Calculated properties

At the CCSD(T)//ωB97X-D3(BJ) level, the gas-phase EI fragmentation of (LiI)2 giving [LiI]⁺ + LiI + 2e⁻ (remark: not checked against measurements) shows a 0 K thermochemical limit for the reaction of 10.07 eV.
At the B2GP-PLYP-D3(BJ)//ωB97X-D3(BJ) level, dissociative electron capture by gaseous CI3 to give CI2⁻ and atomic iodine (remark: not checked against measurements) shows a 0 K thermochemical limit for the reaction of -0.21 eV.